PBEsol on HSE06 geometries predicts that a C atom occupying an O lattice site neighboring a Mg atom occupying a Si lattice site (CO–MgSi) in alpha-quartz O2Si in P3221 (charge -1, spin 1/2, about C1 symmetry, nucleus: O with 2 Si at 1.59 to 1.63 Å, 2.87 Å from the atom with the most spin) has an isotropic ¹⁷O hyperfine coupling a of -20.2 MHz, an axial ¹⁷O hyperfine coupling b (A∥ = a + 2b) of -2.80 MHz, a quadrupole coupling eQVzz/h of ¹⁷O of -5.17 MHz and a net spin on the atom (in its Voronoi cell) of 0.023 electrons.
DD-PBE0 on HSE06 geometries gives a C atom occupying an Al lattice site neighboring an Al vacancy (CAl–VAl) in corundum (Al2O3) (charge +2, spin 2, about C1 symmetry, nucleus: O with 4 Al at 1.87 to 1.99 Å, 6.24 Å from the atom with the most spin) (remark: the ground state is unsure) an isotropic ¹⁷O hyperfine coupling a of -7.26 MHz, an axial ¹⁷O hyperfine coupling b (A∥ = a + 2b) of -5.38 MHz, a quadrupole coupling eQVzz/h of ¹⁷O of 3.14 MHz and a net spin on the atom (in its Voronoi cell) of 0.120 electrons.
DD-PBE0 on HSE06 geometries predicts that a Ni atom occupying a Hf lattice site (NiHf) in monoclinic HfO2 (charge +2, spin 1, about C1 symmetry, nucleus: O with 3 Hf at 2.06 to 2.12 Å, 4.67 Å from the atom with the most spin) (remark: a lower, rearranged state exists) has an isotropic ¹⁷O hyperfine coupling a of -6.39 MHz, an axial ¹⁷O hyperfine coupling b (A∥ = a + 2b) of -8.12 MHz, a quadrupole coupling eQVzz/h of ¹⁷O of -0.82 MHz and a net spin on the atom (in its Voronoi cell) of 0.094 electrons.
PBEsol on HSE06 geometries gives Cr on Zn's site in wurtzite ZnO in P63mc (charge +2, spin 1, about C3v symmetry, nucleus: O with 1 Cr at 1.78 Å and 3 Zn at 2.11 to 2.13 Å, 1.78 Å from the atom with the most spin, mean of 3 alike) an isotropic ¹⁷O hyperfine coupling a of 0.84 MHz, an axial ¹⁷O hyperfine coupling b (A∥ = a + 2b) of 3.56 MHz, a quadrupole coupling eQVzz/h of ¹⁷O of -1.71 MHz and a net spin on the atom (in its Voronoi cell) of 0.034 electrons.